Computed values

cubic CdInCl$_{3}$ (space group No. 221); r2SCAN+rVV10; net moment: 0.0 μB per atom